Q: What does r²SCAN give for Ga3AlSb2P2 [Cmm2]?
A: The formation energy is -0.33 eV per atom.

Q: What does r2SCAN+D3(BJ)-ATM give for In6NP2As3 [P3m1] (-1% biaxial strain in the (0001) plane)?
A: The volume is 24.7 Å³ per atom.

Q: What does GGA-PBEsol give for BaCaOS [P63mc]?
A: The lowest optical phonon at the zone centre (negative if imaginary) is 48.57 cm⁻¹, the mean electronic relative permittivity is 4.059, the long-wavelength refractive index (mean over directions) is 2.015 and the birefringence (extraordinary less ordinary index) is -0.012.

Q: What does optB88-vdW give for B2 VRu ([111] axis strained by +4.5%, remaining dimensions unchanged)?
A: The density of states within about 0.2 eV of the Fermi level is 1.900 states/eV per atom, the mean Fermi velocity is 2.700 10⁵ m/s, the energy relative to the unstrained cell is 29.64 meV/atom and the uniaxial stress, positive in tension is 13.80 GPa.